1. rhombohedral LiVC2O6 in R32, rhombohedral: DFT (PBE) density of states within about 0.2 eV of the Fermi level 0.468 states/eV per atom, spin polarisation near the Fermi level 100 %, largest spin moment on one atom 1.847 μB
2. orthorhombic RhCu2Al3 in Fmm2, orthorhombic: DFT (PBE) density of states within about 0.2 eV of the Fermi level 0.295 states/eV per atom
3. trigonal ordered Sn0.25Si0.75 in P3m1, trigonal, constrained to the GeSi3 lattice: DFT (PBE) density of states within about 0.2 eV of the Fermi level 0.110 states/eV per atom
4. orthorhombic ordered Cd0.1Zn0.9 in Amm2, orthorhombic, biaxially strained by +1.5% in the (001) plane: MS2 (remark: doubtful: the k-mesh, or the interpolation on it, may be too coarse) density of states within about 0.2 eV of the Fermi level 0.254 states/eV per atom
5. hexagonal Ti3Co3GeSi2 in P-6, hexagonal: WC density of states within about 0.2 eV of the Fermi level 0.779 states/eV per atom
6. hexagonal Co2PI in P-6m2, hexagonal: PW91 density of states within about 0.2 eV of the Fermi level 0.862 states/eV per atom, mean Fermi velocity 2.764 10⁵ m/s
7. Hf2CuAl in P3m1, on the lattice of Ti2CuAl: DFT (PBEsol) density of states within about 0.2 eV of the Fermi level 0.611 states/eV per atom, mean Fermi velocity 2.969 10⁵ m/s
8. tetragonal LaSc in P4/mmm, tetragonal, biaxially strained by -2% in the (001) plane: DFT (LDA) density of states within about 0.2 eV of the Fermi level 1.081 states/eV per atom, mean Fermi velocity 4.010 10⁵ m/s
9. orthorhombic PtNiSi2 in Pmn21, orthorhombic, strained +2.25% in shear between [010] and [100]: DFT (PBE) density of states within about 0.2 eV of the Fermi level 0.294 states/eV per atom, energy relative to the unstrained cell 1.718 meV/atom, shear stress 1.763 GPa
10. orthorhombic TaWMoP3 in Amm2, orthorhombic, ε_[100] = -1.2%, uniaxial: DFT (PBE) density of states within about 0.2 eV of the Fermi level 0.430 states/eV per atom, energy relative to the unstrained cell 2.253 meV/atom, uniaxial stress, positive in tension -4.140 GPa
11. ordered Hf0.5Ti0.5SeTe, free-standing 2D crystal, ε_biax = +2% in plane: DFT (PBEsol) (remark: doubtful) density of states within about 0.2 eV of the Fermi level 0.297 states/eV per atom
12. Pd3Au3Sn2 in Pmm2, -0.8% biaxial strain in the (001) plane: DFT (PBEsol) density of states within about 0.2 eV of the Fermi level 0.412 states/eV per atom, energy relative to the unstrained cell 0.850 meV/atom, mean in-plane stress, positive in tension -0.767 GPa